Simulation summary

| Crystal | Case | Method | Remark | Bader charge of the reacting W atom at the transition state [e] | Bader charge of the reacting Hf atom at the transition state [e] | Bader charge of the reacting C atom at the transition state [e] |
|---|---|---|---|---|---|---|
| bare W(110) surface | reaction HfCp2Me2 → Hf(C5H5)2Me* + Me* (HfCp2Me2 = bis(cyclopentadienyl)dimethylhafnium) at a full inhibitor layer of ethanol (bound by EtOH → C2H5O* + ½ H2; 6.7 per nm²), less one molecule per cell,, lateral cell area: 1.48 nm² | r2SCAN+rVV10 | an unconfirmed saddle; the reference layer relaxed to a lower form | 0.35 | 1.96 | -0.46 |